Formula & Functional & Lowest-energy charge state for a mid-gap Fermi level [e] & q$_{max}$ (stable charge states) [e] & Smallest stable q (signed) [e] \\
\hline
Ru_N defect in a freestanding h-BN monolayer & HSE06 & 0.00 & 1 & -1 \\
Ti adatom on freestanding 1L-MoS$_2$ (2H, biaxial strain ε = +2%) & dielectric-dependent range-separated hybrid r2SCAN & 0.00 & 2 & 0.00 \\